First-principles data

DFT-r2SCAN run on KEuSiS4 (P21, monoclinic) finished: formation energy per atom = -1.48 eV/atom